Simulation summary

formula; space group; system; theory; remark; result
AlGa₂As₃; I-4m2; +1.2% biaxial strain parallel to (001); HSE06@PBE; -; theoretical VBM–CBM gap 1.43 eV
Co6PtGe4; P3m1; +1.5% biaxial strain in the (0001) plane; HSE06; doubtful: this method may have relaxed the cell to another structure than the given one; volume per atom 13.8 Å^3/atom
CF₄; Cmc2₁; at p = 2 GPa; r2SCANh; -; theoretical smallest direct gap 11.79 eV
CuLi₂PS₄; I-42m; -; HSE06; -; theoretical VBM–CBM gap 2.87 eV
CSe₂; Cmce; at p = 0.5 GPa; rVV10; -; volume per atom 26.7 Å^3/atom
C₆H₅N₃OS; P2₁; at p = 6 GPa; rVV10; without LO-TO splitting; highest Γ-point phonon frequency 3150 cm⁻¹
GaRu₄Sc₅; P4/mmm; -; PET-OMat-S (machine-learned potential); -; volume per atom 17.1 Å^3/atom
Co5Ir; P4/mmm; -; r2SCAN; -; volume per atom 11.6 Å^3/atom
Cu₂SiSe₃; Cm; Cm ordered phase; LDA; -; average DOS within approximately ±0.4 eV of the Fermi level 0.290 states/eV per atom
Ir8Te5S7; P1; +2.4% biaxial strain in the (001) plane; PET-MAD-S 1.6 (machine-learned potential); -; "strain energy Es 19.60 meV per atom; mean in-plane normal stress in the tension-positive convention 6.544 GPa"
TaInAgLiTe₄; P222; -; r2SCAN; -; "volumetric mass density 5.598 g/cc; average nearest-neighbor distance ⟨dNN⟩ 2.753 angstrom; unit cell dimension a 5.821 angstrom; unit cell dimension b 6.682 angstrom; cell parameter along the c axis 7.023 angstrom; In-site bond length averaged over the 4 nearest neighbours 2.933 angstrom"
In₃CuAu₃Pd₂; P-62m; at p = 5 GPa; LDA; -; average DOS within approximately ±0.2 eV of the Fermi level 0.320 states/eV per atom